Calculated properties

## lead zirconate titanate 50/50 (space group Amm2, No. 38)
PBE results
remark: doubtful
unit-cell parameter c: 8.879 angstrom

## NbMoN2 (space group P-3m1), -1% biaxial strain in the (10-10) plane
PBEsol results
unit-cell parameter c: 5.653 angstrom
ρ: 8.990 g/cm^3
mean nearest-neighbour (NN) spacing: 2.164 angstrom
distance from molybdenum to the closest atom in its first coordination shell: 2.155 angstrom
d_max from Mo to its first coordination shell: 2.160 angstrom
ε_⊥ (normal to the (10-10) plane): 0.798 %

## sodium lithium niobium oxide (NaLiNb2O6) (space group R3, No. 146), -1% (10-10) biaxial strain
PBE results
unit-cell parameter c: 13.86 angstrom
ρ: 4.461 g/cm^3
mean nearest-neighbour (NN) spacing: 1.955 angstrom
distance from lithium to the closest atom in its first coordination shell: 2.179 angstrom
d_max from Li to its first coordination shell: 2.289 angstrom
ε_⊥ (normal to the (10-10) plane): 0.692 %

## intermetallic W3MoFe8 (space group P3m1, No. 156), -1% (10-10) biaxial strain
PBE results
remark: doubtful
unit-cell parameter c: 7.701 angstrom
ρ: 12.56 g/cm^3
mean nearest-neighbour (NN) spacing: 2.425 angstrom
distance from iron to the closest atom in its first coordination shell: 2.251 angstrom
d_max from Fe to its first coordination shell: 2.396 angstrom
ε_⊥ (normal to the (10-10) plane): 0.688 %

## SnGeSeTe (space group P4mm, No. 99), under uniaxial strain of +3% in the [100] direction
PBEsol results
unit-cell parameter c: 6.147 angstrom
ρ: 6.055 g/cm^3
mean nearest-neighbour (NN) spacing: 2.737 angstrom
distance from tellurium to the closest atom in its first coordination shell: 2.901 angstrom
d_max from Te to its first coordination shell: 3.117 angstrom
average lateral strain: -0.853 %

## wurtzite magnesium telluride (space group P6_3mc, No. 186), +1.5% (10-10) biaxial strain
PBEsol results
unit-cell parameter c: 7.525 angstrom
ρ: 3.724 g/cm^3
mean nearest-neighbour (NN) spacing: 2.792 angstrom
distance from tellurium to the closest atom in its first coordination shell: 2.792 angstrom
d_max from Te to its first coordination shell: 2.813 angstrom
ε_⊥ (normal to the (10-10) plane): -1.607 %
lab value: unstrained MgTe (wurtzite, P63mc): a = 4.53, c = 7.35 Å, density = 3.86 g/cm³ (calculated (X-ray) density)

## WC-type molybdenum mononitride (space group P-6m2, No. 187), -1% (10-10) biaxial strain
PBEsol results
unit-cell parameter c: 2.797 angstrom
ρ: 9.346 g/cm^3
mean nearest-neighbour (NN) spacing: 2.151 angstrom
distance from nitrogen to the closest atom in its first coordination shell: 2.151 angstrom
d_max from N to its first coordination shell: 2.163 angstrom
ε_⊥ (normal to the (10-10) plane): 0.695 %
lab value: unstrained MoN (WC type, P-6m2): a = 2.86, c = 2.804 Å; unstrained MoN (hexagonal): density = 9.2 g/cm³ (298 K)

## tetragonal BaTiO3 (space group P4mm), -0.5% uniaxial strain along [100]
r2SCAN results
unit-cell parameter c: 4.095 angstrom
ρ: 5.989 g/cm^3
mean nearest-neighbour (NN) spacing: 2.093 angstrom
distance from titanium to the closest atom in its first coordination shell: 1.843 angstrom
d_max from Ti to its first coordination shell: 1.998 angstrom
average lateral strain: 0.179 %
lab value: unstrained BaTiO3 (P4mm): density = 6.02 g/cm³ (300 K); unstrained BaTiO3 (tetragonal, P4mm): a = 3.98, c = 4.018 Å

## indium aluminum oxide (InAlO3) (space group R32, No. 155), -1.2% (10-10) biaxial strain
PBE results
unit-cell parameter c: 13.61 angstrom
ρ: 5.861 g/cm^3
mean nearest-neighbour (NN) spacing: 1.976 angstrom
distance from aluminum to the closest atom in its first coordination shell: 1.920 angstrom
d_max from Al to its first coordination shell: 2.007 angstrom
ε_⊥ (normal to the (10-10) plane): 1.015 %

## indium gallium aluminum nitride (InGaAl2N4) (space group I-4, No. 82), under uniaxial strain of -1.2% in the [100] direction
LDA results
unit-cell parameter c: 9.022 angstrom
ρ: 5.339 g/cm^3
mean nearest-neighbour (NN) spacing: 1.916 angstrom
distance from indium to the closest atom in its first coordination shell: 2.111 angstrom
d_max from In to its first coordination shell: 2.111 angstrom
average lateral strain: 0.451 %

## SnGe4SeTe4 (space group R3m, No. 160), -1.2% (0001) biaxial strain
rVV10 results
unit-cell parameter c: 56.33 angstrom
ρ: 5.710 g/cm^3
mean nearest-neighbour (NN) spacing: 2.861 angstrom
distance from selenium to the closest atom in its first coordination shell: 2.855 angstrom
d_max from Se to its first coordination shell: 3.208 angstrom
ε_⊥ (normal to the (0001) plane): 1.421 %

## intermetallic SrCaCr2Bi4 (space group P4mm, No. 99)
PBE results
remark: not the ground state; doubtful
unit-cell parameter c: 10.92 angstrom